* SiCl* on Ni/Si-terminated NiSi(111), surface cell area 1.16 nm²: rev-vdW-DF2 (remark: at best metastable in rev-vdW-DF2) WF at 10.4 per nm² 5.56 eV, adsorbate Bader charge, averaged over the adlayer, at 10.4 adsorbates/nm² 0.05 e
* NH-covered Pt(111), surface cell area 1.29 nm²: rev-vdW-DF2 (remark: the surface itself rearranges; at best metastable in rev-vdW-DF2) WF at 14.0 per nm² 2.45 eV, adsorbate Bader charge, averaged over the adlayer, at 14.0 adsorbates/nm² -0.52 e
* Si-terminated TaSi2(10-12) with an adlayer of CH, surface cell area 1.53 nm²: rev-vdW-DF2 WF at 0.7 per nm² 4.86 eV, adsorbate Bader charge, averaged over the adlayer, at 0.7 adsorbates/nm² -1.72 e, WF at 2.0 per nm² 4.72 eV, adsorbate Bader charge, averaged over the adlayer, at 2.0 adsorbates/nm² -1.64 e, WF at 3.9 per nm² 4.46 eV, adsorbate Bader charge, averaged over the adlayer, at 3.9 adsorbates/nm² -1.60 e
* initially bare Cu(111), after adsorbing 9.1 Cl per nm², 0.66 nm² cell: rev-vdW-DF2//r2SCAN+rVV10 (remark: r2SCAN+rVV10 missed its lab check on level shifts) work function Φ 6.00 eV, work function shift with respect to the unmodified surface 0.94 eV
* aluminum (Al) [No. 225], isolated [100] nanowire with a diameter of 0.45 nm, made, 4 atoms in one repeat length: PBEsol on rescaled r2SCAN geometries (remark: this method missed its lab check on elements' work functions; run without spin, though it may be magnetic) work function 4.19 eV
* coherently strained Mg on V(100), 2 ML film: r2SCAN+rVV10 (remark: the slab's magnetism may be an artefact) work function Φ 3.67 eV, shortest distance between the first layer and substrate V atoms 2.92 Å, magnitude of the Hirshfeld spin moment per top-layer atom 0.00 μ_B
* an adlayer of atomic Ti on Si/Ti-terminated Ti5Si3(0001), 1.44 nm² cell: rev-vdW-DF2 (remark: lies above a mixture of thinner and denser layers in rev-vdW-DF2) WF at 6.9 per nm² 3.69 eV, WF at 8.3 per nm² 3.70 eV, WF at 9.7 per nm² 3.91 eV, WF at 11.1 per nm² 3.85 eV
* tungsten (W) [No. 229], isolated [111] nanowire with a diameter of 1.65 nm, made, 37 atoms in one repeat length: r2SCAN meta-GGA (remark: this method missed its lab check on elements' work functions) work function 4.67 eV
* single Sc atom on S-deficient freestanding monolayer 1H-TaS2, one S atom removed from the top surface, relaxed adsorption geometry, approach from above, periodic sheet of 47 atoms: rev-vdW-DF2 WF, atom side 4.91 eV
* Ir(111) bearing a Cp adlayer, surface cell area 1.61 nm²: rev-vdW-DF2 WF at 2.5 per nm² 3.79 eV, adsorbate Bader charge, averaged over the adlayer, at 2.5 adsorbates/nm² -0.22 e, WF at 3.1 per nm² 3.59 eV, adsorbate Bader charge, averaged over the adlayer, at 3.1 adsorbates/nm² -0.26 e, WF at 3.7 per nm² 4.03 eV, adsorbate Bader charge, averaged over the adlayer, at 3.7 adsorbates/nm² -0.23 e
* adsorbed SiH3 on Si-terminated PtSi(011), with lattice axes ordered b < a < c, surface cell area 1.58 nm²: rev-vdW-DF2 (remark: the surface itself rearranges; a forced packing, past saturation) WF at 10.8 per nm² 4.78 eV, adsorbate Bader charge, averaged over the adlayer, at 10.8 adsorbates/nm² 0.17 e
* IrAl [No. 221], freestanding 0.21 nm thick membrane with (110) surface orientation, made, 1 monolayer: PBEsol on rescaled r2SCAN geometries (remark: this method missed its lab check on elements' work functions) work function 5.51 eV